Calculated properties

1. amorphous InGaZnO4 (cooled at 270 K/ps), O atom (neighbours Ga at 1.82 Å (which has 4 O), Ga at 1.88 Å (4 O), In at 2.28 Å (6 O); 2.59 Å from the defect) at an O vacancy (charge 0; the missing O was bonded to 2 In and 1 Ga; nearest metals In at 1.7 Å, In at 2.1 Å, Ga at 2.4 Å, Ga at 3.1 Å and Ga at 3.4 Å): LAK on r2SCAN geometries (remark: such values missed their lab check; a learned potential made the glass; the structure isn't a minimum in HSE06) ¹⁷O quadrupolar coupling constant C_Q 5.55 MHz, EFG tensor asymmetry 0.53